Computed values

Calculations on NiAs-type niobium monosulfide (+2% strain applied along the [1-100] axis) with HSE06 (remark: without LO-TO splitting) yield a highest optical phonon frequency at Γ of 391 1/cm.